Task: estimate the r2SCAN+rVV10 result for triclinic NbSbO5 [No. 2] (spin-restricted).
Answer: density 5.96 g/cm³ and cohesive energy 5.64 eV/atom

Q: What does r2SCAN meta-GGA give for Ti4CoIr [Pmn21]?
A: The density is 7.83 g/cm³, the energy above competing phases is 86 meV/atom, the cohesive energy is 5.56 eV/atom and the states at Fermi level is 0.72 per eV per atom.

Q: What does r2SCAN+rVV10 give for hexagonal bismuth ferrite [No. 185]?
A: The density is 7.85 g/cm³, the energy above competing phases is 100 meV/atom and the cohesive energy is 4.65 eV/atom.
In experiments on BiFeO3 (phase not stated), the density is 8.38 g/cm³ (ceramic, X-ray density, nominal composition, minor impurity phases present, X-ray diffraction).

Task: estimate the r2SCAN meta-GGA result for tetragonal MgTaO3 [No. 119].
Answer: density 7.22 g/cm³, energy above competing phases 267 meV/atom, cohesive energy 6.36 eV/atom and states at Fermi level 0.16 per eV per atom

Task: estimate the r2SCAN+rVV10 result for rhombohedral MoAgAsS [No. 160].
Answer: density 7.23 g/cm³, energy above competing phases 106 meV/atom and cohesive energy 4.20 eV/atom

Task: estimate the r2SCAN meta-GGA result for Sr2Ga3Si4 [C2/m].
Answer: density 3.91 g/cm³, energy above competing phases 79 meV/atom, cohesive energy 3.75 eV/atom and states at Fermi level 0.30 per eV per atom

Task: estimate the r2SCAN meta-GGA result for orthorhombic calcium iridate [No. 62].
Answer: density 8.15 g/cm³, energy above competing phases 39 meV/atom, cohesive energy 5.41 eV/atom and states at Fermi level 0.32 per eV per atom

Q: What does r2SCAN meta-GGA give for tetragonal Ba2Sn2Te [No. 139]?
A: The density is 5.52 g/cm³, the energy above competing phases is 139 meV/atom, the cohesive energy is 3.70 eV/atom and the states at Fermi level is 0.44 per eV per atom.

Q: What does r2SCAN meta-GGA give for ZrCoNi4 [P63mc]?
A: The density is 8.59 g/cm³, the energy above competing phases is 54 meV/atom, the cohesive energy is 5.09 eV/atom and the states at Fermi level is 0.78 per eV per atom.

Q: What does r2SCAN meta-GGA give for Co3Mo8N12 [P-31m]?
A: The density is 8.07 g/cm³, the energy above competing phases is 0 meV/atom, the cohesive energy is 5.54 eV/atom and the states at Fermi level is 0.09 per eV per atom.

Q: What does r2SCAN meta-GGA give for tetragonal strontium peroxide [No. 139]?
A: The density is 4.76 g/cm³, the energy above competing phases is 9 meV/atom and the cohesive energy is 4.58 eV/atom.
As measured, it has a density of 4.78 g/cm³.

Task: estimate the r2SCAN meta-GGA result for monoclinic ZnAl2B2ON4 [No. 4].
Answer: density 3.64 g/cm³ and cohesive energy 5.69 eV/atom